Calculated properties

At the r2SCAN level, a two-dimensional (2D) nanosheet of HfZr2TiS8 shows an energy of mixing from Hf3TiS8 and Zr3TiS8 as such sheets of 0.106 meV/atom.